Calculated properties

rev-vdW-DF2//r2SCAN+rVV10 run on mono-H-terminated Si(100)-(2×1) (one H bonded to each dimer atom), etch step F2(g) → F (on a further Si and a further Si) + F (on the site's own Si), with the surface's Si-Si parted (the first reaction of F2 near the Si-Si dimer bond of (*Ge)(*Si)(*SiH)SiH; Ge in place of one of the site's Si neighbours), 1.18 nm² slab cell (remark: not checked against measurements) finished: E_ads of the reactant prior to reaction (more negative = stronger binding) = -0.11 eV, reaction energy from the separated reactants to the product = -5.75 eV